Calculated properties

A surface Mo atom (bonded to 10 Mo, and to C of the adsorbate; level with the adsorbate-free surface's top heavy atom; one of 5 alike) beside reacted GaMe3 (split into CH3Ga (on Mo) and 2 × CH3 (on Mo)) on bare (110)-oriented molybdenum surface (coverage 0.89 per nm²) was studied in r2SCAN on r2SCAN+rVV10 geometries (remark: other products may be lower), where its net Bader charge of the molybdenum atom in the ground state equals 0.14 e, its Bader charge on Mo in the core-hole state, including the charge of the hole equals -0.30 e and its CLS_max − CLS_min for Mo 3d5/2 over like atoms (initial state) equals 0.08 eV.